Formula; Functional; Remark; Highest phonon wavenumber at q = 0 (without LO–TO splitting) [cm-1]
tetragonal thallium indium ditelluride; r2SCAN+rVV10; without LO-TO splitting; 189